{"formula": "alpha-alumina", "sg": "R-3c, no. 167", "case": "Al-site Ni, defect conc. 1E20/cm3, q = -1, 2 unpaired e⁻, directional avg., excl. free-carrier scattering", "xc": "r2SCAN + T-matrix and Boltzmann transport", "remark": "this method missed its lab check on dopants that give free carriers; the defect's scattering is probably a little low; leaves out scattering by the defect's spin or reorientation", "lattice thermal conductivity κ_L at 300 K for a boundary mean free path of 20 nm [W/mK]": 11.8, "lattice thermal conductivity κ_L at 300 K for a boundary mean free path of 100 nm [W/mK]": 19.1, "lattice thermal conductivity κ_L at 300 K for a boundary mean free path of 1000 nm [W/mK]": 28.2}
{"formula": "bare β-Si3N4(0001)", "case": "Si atom (in C3H8Si; bonded to 3 C, and to N of the surface) of reacted SiMe3Cl (split into C3H8Si (on N and Si), H (on N) and Cl (on Si)), coverage 0.67 per nm²", "xc": "HSE06 ΔSCF on r2SCAN+rVV10 geometries", "remark": "its lab check passed, but had no case like this; the surface is metastable, as it has a lower form; other products may be lower", "Si 2p3/2 binding energy (referenced to the vacuum level of the adsorbate-free surface, calibrated to one measured line) [eV]": 106.13, "binding energy offset of the silicon 2p3/2 photoemission peak from the substrate's own peak [eV]": -0.68}
{"formula": "Si dangling bond back-bonded to three O atoms near the interface of SiO₂ on the polar (0001) and (000-1) faces of 4H-SiC", "case": "4.6 Å into the amorphous SiO₂ from interface 1, the Si face (0001) of 4H-SiC against SiO₂", "xc": "HSE06 hybrid DFT", "remark": "one site in one model; shallow levels aren't counted", "stable charge state q at E_F = E_V (4H-SiC) [e]": 1, "equilibrium charge state at E_F = E_C in 4H-SiC [e]": -1}
{"formula": "bare Cu(111)", "case": "surface Cu atom (bonded to 9 Cu, and to Cl of the adsorbate; level with the adsorbate-free surface's top heavy atom; one of 8 alike) beside reacted PCl3 (split into P (on Cu) and 3 × Cl (on Cu)), coverage 1.14 per nm²", "xc": "r2SCAN+rVV10", "remark": "other products may be lower", "shortest Cu-Cu bond distance [Å]": 2.47, "largest bonded Cu–Cu distance [Å]": 2.62, "length of the Cu-Cl bond to the adsorbed species [Å]": 2.34}
{"formula": "gas-phase reaction Hf(CH3)2Cp2 → Hf(CH2)Cp2 + CH4", "xc": "r2SCAN-D4//PBE0-D3(BJ)", "remark": "the same calculation in ωB97M-V missed its lab check on main-group barriers; the saddle lies below the separated products", "ΔH‡ at 298 K for one step [kJ mol⁻¹]": 162.6}
{"formula": "ScNiAl₂", "sg": "Cmcm, no. 63", "xc": "RPBE", "remark": "not checked against measurements", "Sharvin conductance per unit area through the (111) plane [×10¹⁵ S/m²]": 0.509, "orientation-averaged ballistic conductance per unit area [×10¹⁵ S/m²]": 0.459}
{"formula": "clean Mo(110)", "case": "reaction Mo(C6H6)2 → C12H11Mo* + H* (by C-H scission) at a full inhibitor layer of acetic acid (bound by AcOH → C2H3O* + O* + ½ H2; 3.9 per nm²), less one molecule per cell,, lateral cell area 1.54 nm², under 10 Pa of gas", "xc": "transition-state theory on optB88-vdW//r2SCAN+rVV10", "remark": "not checked against measurements; a spectator ligand has slipped on or left its metal; a structure isn't fully relaxed; an unconfirmed saddle; assumes that the H is carried off; the inhibitors move aside, over an unknown barrier; with estimated vibrations", "common logarithm of the net per-site reaction rate in s⁻¹ at 150 °C, competition from other reactions ignored": 4.2, "common logarithm of the net per-site reaction rate in s⁻¹ at 250 °C, competition from other reactions ignored": 4.2, "common logarithm of the net per-site reaction rate in s⁻¹ at 350 °C, competition from other reactions ignored": 4.1}
{"formula": "third transition state in the aqueous cleavage of the Si-N bond of Si(NH2)2-NH in the ring Si(NH2)2NH(SiH2NH)2 (a cluster model of silicon nitride) by acid hydrolysis with H3O⁺", "case": "3 further explicit waters, etchant at 1 mol/L, associative path; at this point: 2 H transfers", "xc": "B3LYP-D4/C-PCM", "Si-N bond distance (bond to the leaving group) [Å]": 1.815, "absolute value of the imaginary frequency [1/cm]": 943}